## reaction Ir(acac)* → Ir(CH3C(O)CHC(CH2)O)* + H* on Ir(100), acac: acetylacetonate
harmonic transition-state theory on RPBE//rev-vdW-DF2 results
log10 kf(200 °C) in s⁻¹: 6.7
log10 kf(300 °C) in s⁻¹: 7.8
log10 kf(400 °C) in s⁻¹: 8.6
common logarithm of the rate constant of the back reaction in s⁻¹ per site, at 300 °C and unit coverages: 3.4

## ZrHfO4 in Pc, complex of gallium incorporated on the hafnium sublattice and an oxygen vacancy, polar orthorhombic phase, Hf and Zr in alternate (001) planes, charge 0, spin 1/2, on the O site with 2 Hf and 1 Zr at a mean 2.11 Å, about C1 symmetry, nucleus: O with 1 Hf at 2.03 Å and 2 Zr at 2.04 to 2.13 Å, 2.75 Å from the atom with the most spin
r2SCAN on HSE06 geometries results
remark: this charge is never the stable one; in a test radical the isotropic part was over 25% off the all-electron value
isotropic ¹⁷O HFCC: -25.3 MHz
axial component of the ¹⁷O hyperfine tensor, (A∥ − A_iso)/2: -3.69 MHz

## sapphire (Al2O3), manganese incorporated on the aluminum sublattice, charge -1, spin 5/2, about C3 symmetry, nucleus: Al with 6 O at 1.90 to 1.93 Å, 2.76 Å from the atom with the most spin
PBEsol on HSE06 geometries results
remark: the isotropic part lacks core polarization
a_iso(²⁷Al): -0.27 MHz
²⁷Al anisotropic hyperfine constant b (A∥ = a + 2b): 0.85 MHz

## H2O adsorbed on a Rh(111) slab already carrying 2.5 Me-amd per nm², 1.57 nm² cell, Me-amd: N,N'-dimethylacetamidinate
r2SCAN+rVV10//rev-vdW-DF2 results
remark: the same calculation in rev-vdW-DF2 missed its lab check on clean surfaces; the slab's lower magnetic state isn't used; the clean surface's cell may differ in width; it binds differently on the clean surface
E_ads − E_ads(clean surface), positive if weaker: 0.00 eV